Computed values

| formula | space group | system | functional | volume [A^3/atom] |
|---|---|---|---|---|
| Cu6HfLu5Si6 | P-31m | spin polarization neglected | r2SCAN | 17.0 |